Simulation summary

Compound	Symmetry	Functional	Field gradient Vzz (N) [×10²¹ V/m²]	Field gradient's asymmetry (N)	Quadrupole coupling size (N) [MHz]	Highest NQR line (N) [MHz]
triclinic C₁₅H₉NO₄	P1̄	r2SCAN+rVV10	-2.36	0.23	1.17	0.942